First-principles data

Task: estimate the hybrid DFT (HSE06) result for a (001) film of Au3Cu2 (about 13 Å thick ({111} on the underlying tetragonal axes)) (remark: doubtful).
Answer: density of states within about 0.2 eV of the Fermi energy 0.248 states/eV per atom

Q: What does hybrid DFT (HSE06) give for a Br atom occupying a Se lattice site (next to 2 Cu and 2 Ge) in orthorhombic copper germanium selenide (space group Imm2, #44) (site fraction 1/15) (remark: doubtful: a missing or small moment may come from starting with too little spin, or none)?
A: The density of states within about 0.4 eV of the Fermi energy is 0.105 states/eV per atom.

Q: What does DFT (PBEsol) give for RbNbCl6 (space group R-3m, #166)?
A: The C13 is 6.54 GPa, the C33 is 27.05 GPa, the C44 is 5.57 GPa and the Poisson's ratio (Hill) is 0.328.

Q: What does DFT (r2SCAN) give for a neutral Cu interstitial in Bi2Se3 (space group P-1) (30-atom cell)?
A: The displacement d_max of the most displaced host atom is 0.239 Å.